Computed values

crystal	space group	case	method	result
cubic calcium bismuth bromide (Ca21Bi8Br18)	Fm-3m	-	HSEsol	volume 34.3 Å³ per atom
rhombohedral CaYPTe	R3m	-	HSE06	theoretical band gap 1.02 eV
monoclinic V3BC2	C2	spin-unpolarized	r2SCAN	theoretical band gap 0.00 eV
cubic intermetallic Cs3RbAu4	Im-3m	-	HSE06	theoretical least direct gap 0.68 eV; theoretical band gap with spin-orbit coupling 0.66 eV
hexagonal Mn6SiB2	P-6	-	r2SCAN	density 6.72 g/cm³; energy above competing phases 86 meV/atom; cohesive energy 4.30 eV/atom; states at Fermi level 0.45 per eV per atom
La8Fe4Ti4GeAsP2N12	Pm	-	r2SCAN	formation energy -1.47 eV per atom
rhombohedral silver iron molybdenum oxide (Ag4Fe2Mo3O14)	R3m	-	r2SCAN+U	bulk modulus 84 GPa
Bi3RhZrIr3O14	R-3m	-	r2SCAN	bulk modulus 213 GPa